First-principles data

compound  space group  method  formation energy [eV atom⁻¹]
carbon diselenide  I-42d  r2SCAN+rVV10  0.71
Lu2N3Zr  I4/mmm  r²SCAN  -2.04
C6Li2Pt  R-3m  HSE06  0.58
TiWC2  R-3m  r²SCAN  -0.54
Ba2InUS6  P21/c  r²SCAN  -1.78
BaInNaTe2  P3m1  r2SCAN+rVV10  -1.13
AcVO3  I4/mcm  r²SCAN  -3.29
Cs2GeMgTe4  Fddd  r2SCAN+rVV10  -0.89